According to r2SCAN meta-GGA, a two-dimensional (2D) nanosheet of MnPdTe$_2$ in R3m (1-layer-thick film) (remark: doubtful) has a work function Φ of 5.03 eV. According to r2SCAN+rVV10, a sheet of HfZrVS6 in R3 (2 layers) has a work function Φ of 6.30 eV. According to DFT (PBEsol), the (001) surface of Zr6Zn5In in Immm (19.6 Å film) has a work function Φ of 3.89 eV. At the DFT (PBEsol) level, a (010)-oriented surface of YScIn$_2$N$_4$ in P2$_1$/m (t$_{film}$ = 8.3 Å) shows a work function Φ of 3.98 eV. At the HSE06 hybrid DFT level, a (100)-oriented surface of Hf$_2$TiNbN$_4$ in I-4m2 (t$_{film}$ = 6.6 Å) shows a work function Φ of 2.21 eV. At the HSE06 hybrid DFT level, the (100) surface of MgLu2Ge2 in P4/mbm (7.1 Å film) shows a work function Φ of 3.28 eV. At the HISS level, a slab model of the (001) surface of Hf$_2$Pd$_2$Au (ca. 10 Å thick, in the ordered crystal's own setting) shows a work function Φ of 4.26 eV. According to r2SCAN meta-GGA, a (001) film of SrNi2In2 (about 10 Å thick (on the ordered crystal's own axes), with Tl for the outermost In) has a work function Φ of 4.02 eV. According to r2SCAN meta-GGA, a (110)-oriented surface of Ta$_3$Mo in Fm-3m (t$_{film}$ = 4.6 Å) has a work function Φ of 4.59 eV. At the HSE06 hybrid DFT level, the (101) surface of CaSc4Zn5 in P4/mmm (9.9 Å film) shows a work function Φ of 3.46 eV. According to HSE12, a (10-10)-oriented surface of Sc$_2$Ni$_3$Si in P6$_3$/mmc (t$_{film}$ = 8.6 Å) has a work function Φ of 3.67 eV. According to BEEF-vdW, a (11-20)-oriented surface of MgPt$_2$Zn$_2$Ga$_2$ in R-3m (t$_{film}$ = 4.3 Å) has a work function Φ of 4.24 eV.